PBEsol on HSE06 geometries gives the H$_{\mathrm{i}}$–F$_{\mathrm{O}}$ complex in o-HfO$_2$ (space group #29) (-1 charge state, spin-1/2, at the O site with 3 Hf neighbors at an average distance of 2.10 Å, near-C1 symmetry) (remark: this charge is never the stable one; the electron may be partly the host's own) an integrated spin density summed over all F sites of 0.03 electrons, an integrated spin density summed over all H sites of 0.07 electrons, an integrated spin density summed over all Hf sites of 0.58 electrons and an integrated spin density summed over all O sites of 0.30 electrons.

BEEF-vdW on rev-vdW-DF2 geometries gives an ordered monolayer of the sulfonic acid C6H6O3S (R-SO3H → RSO3* + ½ H2, R = phenyl) on bare Ag(111) substrate (coverage 3.97 molecules nm⁻², 2 per surface cell) (remark: this kind of calculation missed its lab check; such changes were mostly too negative) a ΔΦ of -0.90 eV.

optB86b-vdW predicts that a WS$_2$ monolayer on a polar single-layer α-In$_2$Se$_3$ substrate (√7×√7 on 2×2 cells, rotated by 19°, the polar layer strained to fit, the polar layer's dipole away from WS2, which lies on its sixfold side) (remark: not checked against measurements) has an out-of-plane electrostatic potential difference Δφ, vacuum above minus below of -0.914 V.

HISS gives an undercoordinated Si site (one dangling bond, three bonds to C) occupied by As instead of Si near the interface of SiO$_2$ on {0001}-oriented 4H-SiC (in the 4H-SiC, 0.8 Å away from interface 1 with SiO$_2$, Si face (0001)) (remark: one site in one model; not checked against measurements) a passivation reaction energy (negative if exothermic) exchanging atoms with grey As and Si (Fermi level at mid-gap of 4H-SiC) of 0.34 eV.

HSE06 on r2SCAN geometries gives an O atom (bonded to 2 In and 1 Zn at 1.97 to 2.20 Å) in amorphous multicomponent oxide with In, Ga and Zn cations in a mole ratio of 3:1:1 (non-defective cell, melt-quench realization 5) (remark: such values missed their lab check; a learned potential made the glass) a ¹⁷O C_Q of -4.28 MHz.

binary-encounter-Bethe (BEB) theory on G0W0 levels//ωB97X-D3(BJ) gives gaseous AlCl3(SMe2) (name: trichloro(dimethyl sulfide)aluminium) (remark: not checked against measurements) a position of the maximum in the electron ionisation cross-section of 68 eV.

r2SCAN-D4//ωB97X-D3(BJ) gives gaseous CrO2Et2 (name: diethyldioxochromium) (remark: not checked against measurements; the double hybrid and the other functionals disagree) an IE_v of 9.68 eV.

transition-state theory with Eckart tunneling on PBE0-D3(BJ)//ωB97X-D3(BJ) gives the gas-phase protolysis MnCp2 + CH3CH2OH → Mn(CH3CH2O)Cp + CpH (remark: the same calculation in ωB97M-V missed its lab check on rates; a ground state's spin is unsure) a log₁₀ of the rate coefficient in cm³ molecule⁻¹ s⁻¹ at 100 °C in the high-pressure limit of -17.3, a log₁₀ of the rate coefficient in cm³ molecule⁻¹ s⁻¹ at 200 °C in the high-pressure limit of -16.8, a log₁₀ of the rate coefficient in cm³ molecule⁻¹ s⁻¹ at 300 °C in the high-pressure limit of -16.4 and a log₁₀ of the rate coefficient in cm³ molecule⁻¹ s⁻¹ at 400 °C in the high-pressure limit of -16.1.

G0W0@ωB97X-D3(BJ)//ωB97X-D3(BJ) gives gaseous In(EtCp)Me2 (name: (ethylcyclopentadienyl)dimethylindium) (remark: not checked against measurements) an electron binding energy of occupied level 2, numbered downward from the highest with degenerate levels taken together of 9.5 eV, an electron binding energy of occupied level 3, numbered downward from the highest with degenerate levels taken together of 11.0 eV, an electron binding energy of occupied level 4, numbered downward from the highest with degenerate levels taken together of 11.9 eV, an electron binding energy of occupied level 5, numbered downward from the highest with degenerate levels taken together of 12.8 eV, an electron binding energy of occupied level 6, numbered downward from the highest with degenerate levels taken together of 13.3 eV and an electron binding energy of occupied level 7, numbered downward from the highest with degenerate levels taken together of 13.7 eV.

r2SCAN+rVV10 with PBEsol's Born charges and ε∞ gives rock-salt MgO with 4 Sc for Mg and 2 Mg vacancies in 16 formula units (lowest arrangement found, stress-free, space group C2/m, pseudocubic axes a ≤ b ≤ c, single domain at 0 K and fixed strain) (remark: this method missed its lab check; r2SCAN+rVV10 misses the rise in permittivity seen in real (Be,Mg)O films) a ⟨ε$_s$⟩ of 13.0, a total (electronic + ionic) dielectric constant along a of 13.0, a static ε$_r$ along b of 13.0 and a static dielectric constant along c of 13.0.

PBEsol on HSE06 geometries predicts that the point defect Fe$_{\mathrm{Al}}$ in AlN (q = -1, S = 2, approx. Cs point group) (remark: not a gapped ground state in this method) has an integrated spin density summed over all Al sites of 0.13 electrons, an integrated spin density summed over all Fe sites of 3.38 electrons and an integrated spin density summed over all N sites of 0.49 electrons.

LDA predicts that perovskite SrTiO$_3$ with 2 Sr replaced by Na and 2 Ti by Nb in a supercell of 8 formula units (single SQS, zero stress, space group Cm, pseudocubic a ≤ b ≤ c) (remark: not checked against measurements; functionals give different space groups; omits the quantum motion that keeps real SrTiO3 non-polar; includes local shifts around the defects) has an average Ti polar off-centering along a of 0.069 angstrom, a b component of the average Ti polar displacement of 0.054 angstrom and a mean polar displacement Δ_Ti along c of 0.054 angstrom.

TASK gives substitutional carbon (C_O) with additional hydrogen near the a-Al$_2$O$_3$/a-InGaZnO$_4$ heterointerface (distance from interface 2 into the amorphous InGaZnO$_4$: 0.1 Å) (remark: one site in one model; shallow levels aren't counted; the passivant doesn't stay bonded at the defect; the defect moves or rebonds away from this site; includes a wider rearrangement of the stack; its depth differs with its charge) a most stable defect charge state with the Fermi energy at the amorphous InGaZnO$_4$ valence-band edge of 7 e and a stable charge state at the CBM of amorphous InGaZnO$_4$ of -1 e.

HSE06 gives F on O's site next to Y on Zr's site in monoclinic ZrO2 (space group P21/c) (charge +1, spin 1/2, on the O site with 3 Zr at a mean 2.09 Å, about C1 symmetry, nucleus: Zr with 7 O at 2.05 to 2.28 Å, 2.18 Å from the atom with the most spin) (remark: the isotropic part lacks core polarization) a b(⁹¹Zr) (axial hf coupling, A∥ = a + 2b) of 0.57 MHz.

LAK on r2SCAN geometries predicts that a Zn atom (bonded to 4 O; 3.35 Å from the defect) at an O vacancy holding one H (charge -1; as H on metal; the missing O was bonded to 1 In and 2 Zn; nearest metals Zn at 1.7 Å, Zn at 1.9 Å, In at 2.1 Å, Zn at 3.3 Å and Zn at 3.5 Å) in non-crystalline In-Zn oxide of metal composition In:Zn = 1:1 (remark: such values missed their lab check; a learned potential made the glass; it may ionize in a larger cell; metals trap two of the electrons, and in HSE06 such forms are almost never as stable as charge +1) has a zinc-67 quadrupolar coupling C_Q of 26.6 MHz.

collision theory for hard spheres 5 Å across predicts that the formation of RhH(SiCl3)Cl(PF3) from RhCl(PF3) and SiHCl3 by gas-phase oxidative addition (remark: not checked against measurements; no saddle was found, and the real rate may be far lower; needs a change of spin, so may be far slower; another path, which needs no crossing of spins, may set the rate; may be far slower at low pressure) has an upper limit of log10 of the reaction rate constant in cm³ per molecule per second (S = 0 pathway, 100 °C, P → ∞) of -9.6, an upper limit of log10 of the reaction rate constant in cm³ per molecule per second (S = 0 pathway, 200 °C, P → ∞) of -9.6, an upper limit of log10 of the reaction rate constant in cm³ per molecule per second (S = 0 pathway, 300 °C, P → ∞) of -9.5 and an upper limit of log10 of the reaction rate constant in cm³ per molecule per second (S = 0 pathway, 400 °C, P → ∞) of -9.5.

r2SCAN+rVV10//rev-vdW-DF2 predicts that HCOOH* → HCOO* + H* on Ru(0001) already carrying 2.9 × 10¹⁴ PF$_3$/cm² (A = 1.02 nm²) (remark: the same calculation in rev-vdW-DF2 missed its lab check on clean surfaces' barriers; any barrier to entering the layer is left out) has a transition-state energy referenced to the vapor-phase reactant of -0.78 eV.

r2SCAN on r2SCAN+rVV10 geometries gives a Pca2_1 Hf$_{0.5}$Zr$_{0.5}$O$_2$ (001) slab in vacuum (6 cation layers) (P along c, Hf/Zr alternating planes, 1×2, +P face capped with 2 OH⁻ and −P face with 2 H⁺, 1×Be_Hf and 1×V_O per 53 Å² cell, dopants in the topmost cation layer at the OH⁻-capped +P face) (remark: not checked against measurements; includes a lasting rearrangement of the host) a dopant solution energy per Be atom, wurtzite BeO consumed and monoclinic HfO$_2$ released of 0.727 eV per Be.

r2SCAN-D4/SMD//B3LYP-D4 predicts that the cleavage of the Si-N bond in Si(NHSiH$_3$)$_2$F-NHSiH$_3$ (Si3N4 cluster model) by aqueous HF in the presence of H$_3$PO$_4$ (3 extra explicit H2O, [preassociated etchant] = 1 M, associative mechanism) (remark: this method missed its lab check; the change with temperature is unreliable; another of the molecules may react from a side branch more easily; rough, as its top isn't a saddle; ωB97M-V's Si-N barriers are far below those from measured etch rates) has a log10 of the pseudo-first-order Eyring rate constant per bond in s⁻¹ at 80 °C and 1 mol/L preassociated etchant of 6.4 and a log10 of the pseudo-first-order Eyring rate constant per bond in s⁻¹ at 160 °C and 1 mol/L preassociated etchant of 5.8.

r2SCAN predicts that Y migration by the vacancy mechanism in Ni2Al3 (space group P-3m1) (on Al's site, paired with a vacancy of Al) (remark: not checked against measurements; activation energies built on it missed their lab check) has a migration barrier within the (001) plane of 2.70 eV, an E$_m$ (3D), upper bound of 3.08 eV and a peak energy of the highest impurity–vacancy exchange step, measured from the most strongly bound impurity–vacancy pair of 2.70 eV.

ωB97X-D3(BJ) gives the In(CH$_3$)Cl$_2$···HCl precursor complex on the gas-phase protolysis pathway to InCl$_3$ + CH$_4$ (multiplicity: singlet) an In–C distance (bond broken in the reaction) of 2.11 angstrom, a Mayer bond order for the indium–carbon bond that undergoes cleavage in the reaction of 1.09, a H–Cl distance (bond broken in the reaction) of 1.29 angstrom, a Mayer bond order for the hydrogen–chlorine bond that undergoes cleavage in the reaction of 0.92, an In–Cl distance (bond formed in the reaction) of 2.82 angstrom and an In-Cl Mayer bond order (bond formed by the reaction) of 0.27.

r2SCAN predicts that a Ga atom (bonded to 4 O at 1.84 to 1.89 Å) in non-crystalline Ga-Zn oxide of metal composition Ga:Zn = 5:1 (non-defective cell, melt-quench realization 4) (remark: such values missed their lab check; a learned potential made the glass) has a ⁷¹Ga quadrupolar coupling constant C_Q of 12.2 MHz and a quadrupolar asymmetry of 0.63.

rev-vdW-DF2 predicts that HI(ads) on Cl-precovered Rh(111) with an Cl areal density of 6.0 × 10^14 cm⁻² (A = 1.01 nm²) has a sum of net atomic Bader charges over the adsorbate of 0.24 e, a work function shift upon adsorption of -0.32 eV and a highest harmonic vibrational frequency of the adsorbate of 1751 cm-1.

r2SCAN + T-matrix and Boltzmann transport predicts that Ir on Ga's site in β-Ga2O3 (space group C2/m) (octahedral Ga site, neutral, 1e20 defects/cm³) (remark: this method missed its lab check; the longest shear waves are probably too slow) has a mean phonon-defect scattering rate τ⁻¹ at 1 THz from the force-constant perturbation V$_K$ alone of 0.10 ns⁻¹.